[HSE06+BSE] ScYSe2O6F2 (space group Pm): binding energy of the lowest direct exciton = 1.226 eV, energy of the lowest bright exciton = 4.000 eV, refractive index at 589 nm with excitons = 1.913